First-principles data

Crystal, Symmetry, Theory, Result
Pd8Bi2As, P4/mmm, r2SCAN meta-GGA, ε1 at 633 nm -6.0; ε″(633 nm) 27
NaFeS2, C2/m, HSE06 hybrid DFT, computed Eg 2.48 eV
RaSrBr4, R-3m, r2SCAN+rVV10, E_above_hull 36 meV per atom; cohesive energy 4.03 eV/atom; density ρ 4.79 g/cm3; formation energy E_f calculated with spin–orbit coupling (SOC) -2.430 eV/atom
BaPbHgO2I2, Cm, r2SCAN shifted to the HSE06 gap with spin–orbit coupling, n∞ 2.28; optical dielectric constant 5.18; n(589 nm) 2.41; static electronic birefringence 0.103; refractive-index anisotropy at 589 nm 0.122; Abbe number (νd) 12
BiMgF6, R-3, r2SCAN meta-GGA, Pugh's ratio B/G 0.94; compressional wave velocity 3.25 km/s; transverse elastic wave velocity vt 2.16 km/s; average elastic wave velocity vm 2.36 km/s; Debye temperature 290 K; minimal lattice thermal conductivity (k_min) 0.72 W/mK
RhPtGa, Pnma, r2SCAN meta-GGA, "electron occupation of the 4p subshell per gallium atom 2.1; gallium 4p band centre (filled states only, Fermi level at zero) -4.37 eV"
Ir4Au2B3, Amm2, r2SCAN meta-GGA, average partial charge on iridium by Bader partitioning -0.21 e; average partial charge on gold by Bader partitioning -0.02 e; average partial charge on boron by Bader partitioning 0.29 e
Sr3Mg2Bi4, C2/m, r2SCAN+rVV10, unscreened Drude plasma frequency ħω_p 1.62 eV; smallest eigenvalue of the unscreened plasma frequency tensor 0.81 eV; lowest plasmon energy ħω_pl 11.24 eV; solar absorptance αs (opaque) 65 %; visible light transmission (VLT) through a 10 nm film 36 %; hyperbolic window width 0.17 eV
YAlGe, Cmcm, r2SCAN meta-GGA, ε1 at 633 nm 3.8; ε″(633 nm) 23
TiPd8Zn2, C2/m, r2SCAN meta-GGA, abs(CQ) for Zn 5.60 MHz; highest zero-field quadrupole resonance frequency of the Zn nuclei 1.64 MHz
Ag3VF8, C222, r2SCAN meta-GGA, average volume of silver atoms by Bader partitioning 21.3 Å^3; average volume of vanadium atoms by Bader partitioning 6.0 Å^3; average volume of fluorine atoms by Bader partitioning 15.2 Å^3
RbPdPS4, I4/mcm, r2SCAN+rVV10, electron occupation of the 4p subshell per rubidium atom 6.0; Rb 4p-band center vs. VBM (occupied states) -10.17 eV; electron occupation of the 4d subshell per palladium atom 8.9; Pd 4d-band center vs. VBM (occupied states) -2.03 eV; electron occupation of the 3p subshell per phosphorus atom 2.8; electron occupation of the 3p subshell per sulfur atom 4.6
Na2Mg3(SO4)3(OH)2·4H2O, Cmc2_1, r2SCAN meta-GGA, conduction-band effective mass 0.55 m_e
Li2MgI2Br2, Cmmm, r2SCAN+rVV10, VB1–VB2 splitting 0.00 eV
Ag2Al3, P1, r2SCAN meta-GGA, unscreened Drude plasma frequency ħω_p 7.17 eV; smallest eigenvalue of the unscreened plasma frequency tensor 6.76 eV; lowest plasmon energy ħω_pl 14.42 eV; plasmonic figure of merit −ε′/ε″ at 633 nm 1.1; solar absorptance αs (opaque) 19 %; visible light transmission (VLT) through a 10 nm film 17 %
La2MnPt9, P4/mmm, r2SCAN meta-GGA, average partial charge on lanthanum by Bader partitioning 1.57 e; average partial charge on manganese by Bader partitioning 1.13 e; average partial charge on platinum by Bader partitioning -0.48 e
Na4LaSc3Se8, R-3m, r2SCAN meta-GGA, average volume of sodium atoms by Bader partitioning 9.7 Å^3; average volume of lanthanum atoms by Bader partitioning 20.8 Å^3; average volume of scandium atoms by Bader partitioning 11.1 Å^3; average volume of selenium atoms by Bader partitioning 37.3 Å^3
yttrium(III) telluride (Y2Te3), P2_1/m, r2SCAN+rVV10, average volume of yttrium atoms by Bader partitioning 16.5 Å^3; average volume of tellurium atoms by Bader partitioning 47.4 Å^3
CdAs, Pbca, r2SCAN meta-GGA, volume 24.0 Å³ per atom
MgCuAu14, P4/mmm, r2SCAN meta-GGA, "electron occupation of the 3d subshell per copper atom 9.8; copper 3d band centre (filled states only, Fermi level at zero) -2.27 eV; electron occupation of the 5d subshell per gold atom 9.8; gold 5d band centre (filled states only, Fermi level at zero) -4.47 eV"
pyrargyrite silver thioantimonite, R3c, r2SCAN+rVV10, pressure derivative of the band gap -110 meV/GPa; computed change in band gap per unit volumetric strain 3.92 eV; computed logarithmic volume derivative of the minimum direct bandgap 4.00 eV; bulk modulus 35.6 GPa
Ba4SbP, C2/c, r2SCAN+rVV10, number of interstitial electrons per formula unit 0.03
TlMgAsI6, P312, r2SCAN+rVV10, average partial charge on thallium by Bader partitioning 0.61 e; average partial charge on magnesium by Bader partitioning 1.68 e; average partial charge on arsenic by Bader partitioning 0.67 e; average partial charge on iodine by Bader partitioning -0.49 e
CaNi4Cu, P-6m2, r2SCAN meta-GGA, on-site magnetic moment m_Ca -0.04 Bohr magnetons; on-site magnetic moment m_Cu 0.03 Bohr magnetons
Hf6PtBi2, P-62m, r2SCAN meta-GGA, hyperbolic window width 0.00 eV; absorptive part ε2 of the interband dielectric function averaged from 800 to 2500 nm 29
CoAl3, P6_3/mmc, r2SCAN meta-GGA, average partial charge on cobalt by Bader partitioning -4.40 e; average partial charge on aluminum by Bader partitioning 1.47 e
bismuth(III) sulfate (Bi2(SO4)3), C2/c, r2SCAN meta-GGA, conduction-band effective mass 1.80 m_e
MgBi2, Cmcm, r2SCAN+rVV10, E_f -0.02 eV/atom
Ca2Pt6Si, C2/m, r2SCAN meta-GGA, computed Eg 0.00 eV
Nb6CrRu, I4/mmm, r2SCAN meta-GGA, volume-normalized absorption cross section of a small nanosphere in water (400–700 nm) 11 μm²/μm³; volume-normalized absorption cross section of a small nanosphere in water (700–1350 nm) 3.5 μm²/μm³
YRhPdSi2, I-4m2, r2SCAN meta-GGA, "electron occupation of the 4d subshell per yttrium atom 2.1; yttrium 4d band centre (filled states only, Fermi level at zero) -2.88 eV; electron occupation of the 4d subshell per rhodium atom 8.4; rhodium 4d band centre (filled states only, Fermi level at zero) -3.22 eV; electron occupation of the 4d subshell per palladium atom 9.2; palladium 4d band centre (filled states only, Fermi level at zero) -4.42 eV"
Y6NiSe3S2, C2/m, r2SCAN meta-GGA, volume 23.0 Å³ per atom